First-principles data

| compound | space group | system | method | result |
|---|---|---|---|---|
| MgCdZnS3 | P3m1 | - | GLLB-SC | reciprocal of the direction-averaged inverse hole effective mass 0.591 m0 |
| tetragonal LiBSiO4 | I-4, #82 | lattice fixed to that of LiBGeO4 | HSE06@PBE | theoretical direct gap Eg,dir 8.264 eV |
| orthorhombic InAl2N3 | Cmc21, #36 | - | PET-OMat-S (machine-learned potential) | atomic volume 12.2 Å³ per atom |
| rhombohedral AlB4N4P | R3m, #160 | under biaxial strain of +1.5% in the (0001) plane | DFT-PBE | mean density of states in a window of roughly ±0.2 eV centred on EF 0.026 states/eV per atom; energy difference ΔE with respect to the unstrained lattice 5.802 meV/atom; mean in-plane stress (negative in compression) 7.826 GPa |
| tetragonal Pb2TiSnO6 | I4mm, #107 | (001) plane strained biaxially by +1.6%, remaining dimensions unchanged | DFT (LDA) | electron effective mass m* 0.32 m0 |
| tetragonal Ba3TaTi2O9 | P4/mmm, #123 | uniaxial strain ∥ [100]: -4.5% | DFT-PBE | maximum local spin moment 0.001 Bohr magnetons; energy difference ΔE with respect to the unstrained lattice 25.38 meV/atom; uniaxial stress (tension positive) -13.88 GPa |
| Hg3Zn3S5Se | P3m1 | +1% biaxial strain in the (0001) plane | Stillinger-Weber (force field) | energy difference ΔE with respect to the unstrained lattice 1.706 meV/atom; mean in-plane stress (negative in compression) 1.198 GPa |
| GeSi5 | C2/m | -4.5% uniaxial strain along [010] | MACE-MPA-0 (machine-learned potential) | atomic volume 20.5 Å³ per atom |